crystal	space group	system	theory	density of electronic states g(E) within roughly 0.2 eV on either side of the Fermi level [states/eV per atom]	mean magnitude of the group velocity on the Fermi surface [10⁵ m/s]
TiC	Fm-3m	on the lattice of HfC	PBE	0.178	5.315